Computed values

- GaAg2SrGe in I4mm, #107: r2SCAN+SOC mean density of states in a window of roughly ±0.4 eV centred on EF 0.380 states/eV per atom
- NiFe2As in I-4, #82: HSE calculated band gap 0.0 eV
- ordered In0.8Ga0.2As0.6Sb0.4 in Cm, #8, neutral vacant As site (site 3 of 3), relative to the pure elements, supercell of 30 atoms: r2SCAN+D3(BJ)-ATM (remark: doubtful: it includes the strain energy of another functional's geometry) formation energy 2.8 eV
- Bi3SbSe3Te3 in Cm, #8, substitutional Pb on the Bi site (site 2 of 3), 1-in-9 replacement: rVV10 (remark: doubtful) net μ_spin per cell 0.427 μB, largest local spin magnetic moment μ_spin 0.052 μB
- BiCuSrS3(010) slab in P2_1/m, #11, thickness t = 3.9 Å: vdW-DF2 ionization potential 4.8 eV
- MoPt3Ni3 in P63/m, (0001) surface, 6.4 Å film: GGA-PBEsol work function φ 5.4 eV
- Bi2Pd4Sr in P4_2/mnm, #136: HSE calculated band gap 0.0 eV
- PtSnTaS6 in Cm, #8, two-dimensional (2D) nanosheet, 1L: r²SCAN (remark: doubtful) work function φ 5.3 eV
- HfSbTe in C2/m, neutral Sb vacancy, 30-atom cell, from the pure elements: GGA-PBEsol formation energy 1.6 eV
- TiBr2I in Amm2, neutral I interstitial, 32-atom cell: HSE06+D3(BJ) calculated max. energy gap near EF 1.067 eV, calculated HOMO-LUMO gap 0.000 eV
- Zn2CuMn in Pmmm, #47: GGA-PBEsol ρ 8.274 g/cm^3, mean nearest-neighbor separation 2.574 angstrom, average distance from Cu to its 12 nearest neighbors 2.600 angstrom
- SnAu(100) slab in Pnma, #62, thickness t = 8.7 Å: PET-OMAD-S (machine-learned potential) γ_surf 0.7 J m⁻²
- Cu2AgPt(110) slab in P4/mmm, #123, thickness t = 7.9 Å: DFT-LDA (remark: doubtful) mean density of states in a window of roughly ±0.2 eV centred on EF 0.476 states/eV per atom
- BaAg2SiSe2Te2 in Fmm2, (110) surface, 10.9 Å film: HISS electron affinity χ 3.5 eV
- ordered Rb0.5K0.5Br0.5I0.5(110) slab in P4/mmm, #123, thickness t = 13.8 Å: HSE06+D3(BJ) electron affinity χ 1.4 eV
- Ru2BiLaO6 in R3, #146, substitutional Ge on the Bi site, 1-in-4 replacement: r2SCAN+rVV10 (remark: doubtful: the average over energy may be far from the value at the Fermi level itself, and can even change the other way) mean density of states in a window of roughly ±0.4 eV centred on EF 0.714 states/eV per atom
- D022 Al3V, substitutional Li on the vanadium site, 1-in-9 replacement: GGA-PBEsol mean density of states in a window of roughly ±0.4 eV centred on EF 0.327 states/eV per atom
- MgMn2Pd5 in I4/mmm, neutral Mg vacancy, 32-atom cell, from the pure elements: GGA-PBEsol formation energy 3.2 eV
- Y5PtSe4 in Fmmm, Te substituting for Se (site 1 of 2), 1 in 12: r²SCAN mean density of states in a window of roughly ±0.4 eV centred on EF 0.529 states/eV per atom
- ZnCu2Au in I4/mmm, #139, substitutional Ga on the Au site, 1-in-8 replacement: r2SCAN+D3(BJ)-ATM mean density of states in a window of roughly ±0.4 eV centred on EF 0.281 states/eV per atom
- AuInSe2 in Fmm2: r²SCAN volume per atom 29 Å³ per atom
- AgKCl3 in C2/c, #15, neutral Ag self-interstitial, 30 atoms/cell: GGA-PBEsol (remark: doubtful) net μ_spin per cell 0.999 μB
- Ni2ZnSe4 in I4_1/amd, #141, substitutional In on the Zn site, 1-in-4 replacement: HSE mean density of states in a window of roughly ±0.4 eV centred on EF 0.527 states/eV per atom
- epsilon-Fe3Ge(10-10) slab, thickness t = 8.8 Å: HSE mean density of states in a window of roughly ±0.2 eV centred on EF 0.323 states/eV per atom, spin polarisation near the Fermi level -31.28 %, largest local spin magnetic moment μ_spin 3.050 μB